DFT results

r²SCAN+rVV10 predicts that a silver substitutional on cobalt (Ag_{Co}) (next to 1 Co, 2 Fe, 7 Ni and 2 Pd) in Co3Fe3Ni9Pd in #6 (substituted fraction x = 1/6) (remark: doubtful: it includes the strain energy of another functional's geometry) has a substitution energy of 1.0 eV.

r2SCAN meta-GGA predicts that S substituting for I (site 1 of 2) in a sheet of ZrI2 (1 in 24) has a substitution energy of -0.9 eV.

r²SCAN+rVV10 gives a copper substitutional on manganese (Cu_{Mn}) in InMnV6 in #200 (substituted fraction x = 1/4) a substitution energy of 0.2 eV.

PET-OMAD-S (machine-learned potential) predicts that In substituting for Ga in CaZn3Ga in I4mm (1 in 5) has a substitution energy of 0.4 eV.

r2SCAN meta-GGA predicts that an iron substitutional on aluminum (Fe_{Al}) in zinc-blende aluminium antimonide (substituted fraction x = 1/27) (remark: doubtful) has a substitution energy of 1.8 eV.

DFT (PBEsol) predicts that a zirconium substitutional on antimony (Zr_{Sb}) (6-fold site) in Sb4Te3 in #166 (substituted fraction x = 1/16) (remark: doubtful: it relaxed to a cell whose proportions differ from the given one's by over 8%) has a substitution energy of -1.3 eV.

PET-MAD-S 1.6+D3(BJ) (machine-learned potential) gives a molybdenum substitutional on niobium (Mo_{Nb}) (site 3 of 4) in Nb5P8Ta3 in #38 (substituted fraction x = 1/10) a substitution energy of 1.0 eV.

DFT (PBEsol) gives Ag substituting for Al in MoSi2-type Au2Al in I4/mmm (1 in 9) a substitution energy of 1.2 eV.

DFT (PBEsol) gives a selenium substitutional on sulfur (Se_{S}) (site 4 of 6) in P2S6SbTl in #4 (substituted fraction x = 1/24) (remark: doubtful: the cell isn't fully relaxed) a substitution energy of 0.3 eV.

PET-OMat-S (machine-learned potential) gives an indium substitutional on ruthenium (In_{Ru}) in Co2NiRu in #187 (substituted fraction x = 1/9) a substitution energy of 0.8 eV.

r²SCAN+D3(BJ)-ATM predicts that As substituting for Sn in antiperovskite Ca3SnO in Pm-3m (1 in 8) (remark: doubtful) has a substitution energy of -0.4 eV.

DFT (PBEsol) predicts that a tellurium substitutional on arsenic (Te_{As}) (site 2 of 4) in Al5As4Sb in #8 (substituted fraction x = 1/20) (remark: doubtful) has a substitution energy of 0.9 eV.

DFT (PBEsol) gives a cadmium substitutional on zinc (Cd_{Zn}) in InPSZn in #160 (substituted fraction x = 1/7) a substitution energy of 0.1 eV.

HSE06 hybrid DFT gives a tin substitutional on germanium (Sn_{Ge}) (site 1 of 3) in Ca2Ge4Ir3Ni in #21 (substituted fraction x = 1/12) a substitution energy of 0.6 eV.

r2SCAN meta-GGA predicts that a nitrogen substitutional on oxygen (N_{O}) (site 2 of 3) in AgInO8Se2 in #12 (substituted fraction x = 1/32) has a substitution energy of 4.4 eV.

DFT-LDA predicts that a nitrogen substitutional on oxygen (N_{O}) (site 2 of 3) in O4S3Y4 in #38 (substituted fraction x = 1/12) (remark: doubtful: it includes the strain energy of another functional's geometry) has a substitution energy of 5.6 eV.

HSE06 hybrid DFT predicts that a copper substitutional on silver (Cu_{Ag}) in AgInZr2 in #123 (substituted fraction x = 1/8) (remark: doubtful: it includes the strain energy of another functional's geometry) has a substitution energy of 0.1 eV.

DFT (PBEsol) predicts that Ga substituting for Sn in Be2Sn2P3As in C2 (1 in 8) has a substitution energy of 0.0 eV.

DFT (PBEsol) gives a rhodium substitutional on magnesium (Rh_{Mg}) in wurtzite magnesium selenide in #186 (substituted fraction x = 1/24) a substitution energy of 4.2 eV.

r²SCAN+SOC predicts that a mercury substitutional on indium (Hg_{In}) in AuBaInZn in #160 (substituted fraction x = 1/8) (remark: doubtful: it includes the strain energy of another functional's geometry) has a substitution energy of 0.0 eV.

HSE06 hybrid DFT predicts that a tellurium substitutional on selenium (Te_{Se}) in HgPd5Se in #123 (substituted fraction x = 1/4) (remark: doubtful: it includes the strain energy of another functional's geometry) has a substitution energy of -0.4 eV.

HSE06 hybrid DFT gives Au substituting for Ge (next to 3 Se and 3 Te) in Sn2Ge2SeTe3 in R3m (1 in 8) (remark: doubtful: it includes the strain energy of another functional's geometry) a substitution energy of 0.5 eV.

PET-OMat-S (machine-learned potential) gives Na substituting for Zr (15-fold site) in Zr3AlC in Cmcm (1 in 18) a substitution energy of 3.1 eV.

r²SCAN+rVV10 predicts that Co substituting for Pt in Sr2PtH4 in I4/mmm (1 in 5) has a substitution energy of 2.6 eV.

r2SCAN meta-GGA gives an arsenic substitutional on sulfur (As_{S}) in KS2Sc in #166 (substituted fraction x = 1/14) a substitution energy of 3.5 eV.

MACE-MPA-0 (machine-learned potential) predicts that a copper substitutional on tin (Cu_{Sn}) in rutile tin(IV) oxide in #136 (substituted fraction x = 1/8) has a substitution energy of 5.3 eV.

HSE06 hybrid DFT gives a platinum substitutional on nickel (Pt_{Ni}) in CoHfNiSi3 in #160 (substituted fraction x = 1/4) a substitution energy of -1.0 eV.

vdW-DF predicts that a silicon substitutional on copper (Si_{Cu}) in T′-lanthanum copper oxide (substituted fraction x = 1/5) (remark: doubtful: it includes the strain energy of another functional's geometry) has a substitution energy of -4.3 eV.

HSE06 hybrid DFT predicts that a gold substitutional on iron (Au_{Fe}) in L12 Fe3Ga in #221 (substituted fraction x = 1/24) (remark: doubtful: the cells may differ in a second way, such as a distortion that only some of them made, so their differences needn't come from the stated change) has a substitution energy of -0.4 eV.

DFT (PBEsol) gives Sc substituting for Y in Y2PTe in P63/mmc (1 in 16) a substitution energy of 0.5 eV.

HSE06 hybrid DFT predicts that a zirconium substitutional on indium (Zr_{In}) in zinc-blende indium monoarsenide in #216 (substituted fraction x = 1/27) (remark: doubtful) has a substitution energy of 0.3 eV.

r²SCAN+rVV10 gives a sulfur substitutional on phosphorus (S_{P}) (site 4 of 5) in AsNb8P7 in #38 (substituted fraction x = 1/14) a substitution energy of -0.5 eV.